Computed values

compound	space group	method	result
ZrRuGe	Ima2	r²SCAN	germanium 4p occupation number per atom 2.9; centre of gravity of the occupied Ge 4p states with respect to the Fermi energy -3.53 eV
VIr2Al8	Immm	r²SCAN	vanadium 3d occupation number per atom 4.2; centre of gravity of the occupied V 3d states with respect to the Fermi energy -1.54 eV; iridium 5d occupation number per atom 8.2; centre of gravity of the occupied Ir 5d states with respect to the Fermi energy -3.69 eV; aluminum 3p occupation number per atom 2.2; centre of gravity of the occupied Al 3p states with respect to the Fermi energy -4.35 eV
Ac6ZnSi2S14	P3	r²SCAN+rVV10	sulfur 3p occupation number per atom 4.7; centre of gravity of the occupied S 3p states with respect to the top of the valence band -1.98 eV
MnZrSe₃	#11	r²SCAN+rVV10	manganese 3d occupation number per atom 5.3; centre of gravity of the occupied Mn 3d states with respect to the top of the valence band -3.07 eV; zirconium 4d occupation number per atom 2.7; selenium 4p occupation number per atom 4.7; centre of gravity of the occupied Se 4p states with respect to the top of the valence band -2.97 eV
Ta₅W₂	#166	r²SCAN	tantalum 5d occupation number per atom 4.0; centre of gravity of the occupied Ta 5d states with respect to the Fermi energy -1.95 eV; tungsten 5d occupation number per atom 5.0; centre of gravity of the occupied W 5d states with respect to the Fermi energy -1.97 eV
Fe₂Pt₈Ga	#12	r²SCAN	iron 3d occupation number per atom 6.4; centre of gravity of the occupied Fe 3d states with respect to the Fermi energy -3.91 eV; platinum 5d occupation number per atom 9.0; centre of gravity of the occupied Pt 5d states with respect to the Fermi energy -3.53 eV; gallium 4s occupation number per atom 1.2; centre of gravity of the occupied Ga 4s states with respect to the Fermi energy -7.55 eV
RbLuMnSe₃	#63	r²SCAN+rVV10	rubidium 4p occupation number per atom 6.0; centre of gravity of the occupied Rb 4p states with respect to the top of the valence band -10.60 eV; lutetium 5d occupation number per atom 2.0; lutetium 4f occupation number per atom 14; centre of gravity of the occupied Lu 4f states with respect to the top of the valence band -4.35 eV; manganese 3d occupation number per atom 5.4
Co₃W(PO₄)₆	#1	r²SCAN+U	oxygen 2p occupation number per atom 5.0; centre of gravity of the occupied O 2p states with respect to the Fermi energy -3.19 eV
Ba₂UMoO₆	#225	r²SCAN+U	molybdenum 4d occupation number per atom 4.0; centre of gravity of the occupied Mo 4d states with respect to the top of the valence band -3.05 eV; oxygen 2p occupation number per atom 4.9; centre of gravity of the occupied O 2p states with respect to the top of the valence band -3.73 eV
Pd4Pt3Ga	C2/m	r²SCAN	gallium 4p occupation number per atom 2.1; centre of gravity of the occupied Ga 4p states with respect to the Fermi energy -4.13 eV
CaPbHgCl₆	#163	r²SCAN+rVV10	lead 6s occupation number per atom 2.0; centre of gravity of the occupied Pb 6s states with respect to the top of the valence band -5.96 eV; lead 6p occupation number per atom 1.2; mercury 5d occupation number per atom 10; centre of gravity of the occupied Hg 5d states with respect to the top of the valence band -5.39 eV; chlorine 3p occupation number per atom 5.6
CaPd₂P₂	#123	r²SCAN	palladium 4d occupation number per atom 9.3; centre of gravity of the occupied Pd 4d states with respect to the Fermi energy -3.62 eV; phosphorus 3p occupation number per atom 3.8; centre of gravity of the occupied P 3p states with respect to the Fermi energy -4.76 eV